DFT results

Calculations on one Pt atom on unsupported monolayer h-BN with a di-vacancy defect with RPBE on r²SCAN+rVV10 geometries (remark: not checked against measurements; assumes that the spin changes freely; leaving the opening costs more) yield a barrier to pass through the sheet from where it lands of 0.34 eV. With HSE06+rVV10 on r²SCAN+rVV10 geometries, we obtain for one Li atom on substrate-free monolayer 1H-WSe2 with an isolated O_Se point defect in the top Se sublayer (remark: not checked against measurements) a barrier to pass through the sheet from where it lands (from above) of 3.83 eV and a barrier to pass through the sheet from where it lands (from below) of 3.31 eV. With RPBE on r²SCAN+rVV10 geometries, we obtain for lone Cr atom on a substrate-free pristine InSe single layer (remark: not checked against measurements; the top is a crossing of two electronic states) a barrier to pass through the sheet from where it lands of 0.80 eV and a barrier to pass through the sheet from its deepest site of 0.81 eV. Calculations on one Cd atom on free-standing graphene with a trivacancy with r²SCAN+rVV10 (remark: not checked against measurements; a trap on the path costs more to leave; leaving the opening costs more) yield a barrier to pass through the sheet from where it lands of 0.09 eV. Calculations on single Al atom on suspended single-layer 1H-WSe2 with one V_Se in the top face with RPBE on r²SCAN+rVV10 geometries (remark: not checked against measurements; assumes that the spin changes freely) yield a barrier to pass through the sheet from where it lands (from above) of 3.24 eV and a barrier to pass through the sheet from where it lands (from below) of 2.40 eV. Calculations on one Pt atom on free-standing graphene with a divacancy whose 4 rim atoms are replaced by N and O in turn with rev-vdW-DF2 on r²SCAN+rVV10 geometries (remark: not checked against measurements; a trap on the path costs more to leave; leaving the opening costs more; this method shows no barrier at that structure) yield a barrier to pass through the sheet from where it lands of -0.12 eV. Calculations on one Sc atom on a perfect, vacancy-free 1H-WSe2 ML sheet (freestanding) with RPBE on r²SCAN+rVV10 geometries (remark: not checked against measurements; assumes that the spin changes freely) yield a barrier to pass through the sheet from where it lands of 1.77 eV. With r²SCAN+rVV10, we obtain for one Pd atom on unsupported monolayer h-BN with one missing N atom (remark: not checked against measurements) a barrier to pass through the sheet from where it lands (from above) of 3.78 eV and a barrier to pass through the sheet from where it lands (from below) of 3.78 eV. With rev-vdW-DF2 on r²SCAN+rVV10 geometries, we obtain for one Fe atom on free-standing monolayer 1T-PtS2 with two S vacancies, one in each face and as close as they can be (remark: not checked against measurements; the empty opening is metastable; leaving the opening costs more) a barrier to pass through the sheet from where it lands of 0.73 eV. Calculations on single Ni adatom on a free-standing pristine 1T-TiS2 monolayer with r²SCAN+rVV10 (remark: not checked against measurements) yield a barrier to pass through the sheet from where it lands of 2.14 eV. Calculations on lone Pb atom on a substrate-free pristine InSe single layer with r²SCAN+rVV10 (remark: not checked against measurements) yield a barrier to pass through the sheet from where it lands of 1.68 eV. Calculations on single V adatom on a free-standing pristine hexagonal SiO2 bilayer with r²SCAN+rVV10 (remark: not checked against measurements) yield a barrier to pass through the sheet from where it lands of 0.43 eV. With RPBE on r²SCAN+rVV10 geometries, we obtain for one tantalum atom on an unsupported 1T-SnS2 monolayer with two sulfur vacancies, one on each side, at the closest possible distance (remark: not checked against measurements; a trap on the path costs more to leave) a barrier to pass through the sheet from where it lands of 0.67 eV. Calculations on one chromium atom on an unsupported 1T-HfSe2 monolayer with two selenium vacancies, one on each side, at the closest possible distance with RPBE on r²SCAN+rVV10 geometries (remark: not checked against measurements; the empty opening is metastable; assumes that the spin changes freely) yield a barrier to pass through the sheet from where it lands of 1.17 eV. Calculations on lone Mg atom on a substrate-free pristine GaSe single layer with rev-vdW-DF2 on r²SCAN+rVV10 geometries (remark: not checked against measurements; a trap on the path costs more to leave) yield a barrier to pass through the sheet from where it lands of 1.71 eV. Calculations on Ir adatom (single atom) on defect-free freestanding graphene with RPBE on r²SCAN+rVV10 geometries (remark: not checked against measurements) yield a barrier to pass through the sheet from where it lands of 6.48 eV. With r²SCAN+rVV10, we obtain for one Cu atom on free-standing monolayer 1H-WS2 with two S vacancies, one in each face and as close as they can be (remark: not checked against measurements) a barrier to pass through the sheet from where it lands of 3.43 eV. Calculations on one Sb atom on free-standing graphene with a trivacancy with rev-vdW-DF2 on r²SCAN+rVV10 geometries (remark: not checked against measurements; leaving the opening costs more) yield a barrier to pass through the sheet from where it lands of 2.09 eV. With rev-vdW-DF2 on r²SCAN+rVV10 geometries, we obtain for one Ti atom on free-standing graphene with a six-atom hole (one ring) whose 6 rim atoms each carry one F (remark: not checked against measurements; a trap on the path costs more to leave) a barrier to pass through the sheet from where it lands of 0.44 eV. Calculations on isolated Ru atom on free-standing monolayer h-BN with a four-atom hole (one N and its 3 neighbours) passivated by one H on each of its 6 rim atoms with RPBE on r²SCAN+rVV10 geometries (remark: not checked against measurements; assumes that the spin changes freely) yield a barrier to pass through the sheet from where it lands of 0.75 eV. Calculations on one In atom on substrate-free monolayer 1H-MoS2 with an isolated O_S point defect in the top S sublayer with r²SCAN+rVV10 (remark: not checked against measurements) yield a barrier to pass through the sheet from where it lands (from above) of 6.87 eV and a barrier to pass through the sheet from where it lands (from below) of 6.44 eV. With rev-vdW-DF2 on r²SCAN+rVV10 geometries, we obtain for one Cu atom on suspended single-layer 1H-WSe2 containing one W vacancy (remark: not checked against measurements; assumes that the spin changes freely; leaving the opening costs more) a barrier to pass through the sheet from where it lands (from above) of 0.17 eV and a barrier to pass through the sheet from where it lands (from below) of 0.17 eV. With r²SCAN+rVV10, we obtain for h-BN monolayer, free-standing, with a 21.8° tilt grain boundary of 5- and 7-membered rings with like-atom N-N bonds, and one W atom (remark: not checked against measurements; a trap on the path costs more to leave; from below, a trap on the path costs more to leave; the highest hop lies on one face, not in the crossing; assumes that the spin changes freely) a barrier to pass through the sheet from where it lands (from above) of 0.76 eV and a barrier to pass through the sheet from where it lands (from below) of 0.76 eV. With HSE06+rVV10 on r²SCAN+rVV10 geometries, we obtain for one Sn atom on free-standing monolayer 1H-MoS2 with O in place of one S of the upper face (remark: not checked against measurements; assumes that the spin changes freely) a barrier to pass through the sheet from where it lands (from above) of 5.30 eV and a barrier to pass through the sheet from where it lands (from below) of 5.11 eV. Calculations on one Au atom on unsupported monolayer h-BN with a di-vacancy defect with RPBE on r²SCAN+rVV10 geometries (remark: not checked against measurements; leaving the opening costs more) yield a barrier to pass through the sheet from where it lands of 0.22 eV. Calculations on one Pd atom on a free-standing graphene monolayer with a divacancy and 4 substitutional O at its rim with r²SCAN+rVV10 (remark: not checked against measurements) yield a barrier to pass through the sheet from where it lands of 2.26 eV. With r²SCAN+rVV10, we obtain for one Mo atom on free-standing monolayer 1H-MoS2 with one S vacancy in the upper face, at 2% biaxial tension (remark: not checked against measurements; the top is a crossing of two electronic states) a barrier to pass through the sheet from where it lands (from above) of 2.81 eV and a barrier to pass through the sheet from where it lands (from below) of 0.86 eV. Calculations on one Ru atom on a free-standing graphene monolayer with a divacancy and 4 substitutional N at its rim with rev-vdW-DF2 on r²SCAN+rVV10 geometries (remark: not checked against measurements; leaving the opening costs more) yield a barrier to pass through the sheet from where it lands of 0.09 eV. Calculations on h-BN monolayer, free-standing, with a 21.8° tilt grain boundary of 5- and 7-membered rings with like-atom B-B bonds, and one Ir atom with r²SCAN+rVV10 (remark: not checked against measurements) yield a barrier to pass through the sheet from where it lands (from above) of 2.80 eV and a barrier to pass through the sheet from where it lands (from below) of 2.80 eV. Calculations on Ta adatom on free-standing 1H-WS2 monolayer with a WS_6 vacancy, one W removed with all six nearest S with rev-vdW-DF2 on r²SCAN+rVV10 geometries (remark: not checked against measurements; the empty opening is metastable; leaving the opening costs more) yield a barrier to pass through the sheet from where it lands of 0.34 eV. Calculations on lone Hf atom on a substrate-free pristine InSe single layer with HSE06+rVV10 on r²SCAN+rVV10 geometries (remark: not checked against measurements; the atom pulls one of the sheet's from its place) yield a barrier to pass through the sheet from where it lands of 1.08 eV. Calculations on one Re atom on substrate-free monolayer 1H-MoS2 with an isolated O_S point defect in the top S sublayer with r²SCAN+rVV10 (remark: not checked against measurements; a trap on the path costs more to leave; from below, a trap on the path costs more to leave) yield a barrier to pass through the sheet from where it lands (from above) of 1.57 eV and a barrier to pass through the sheet from where it lands (from below) of 1.41 eV.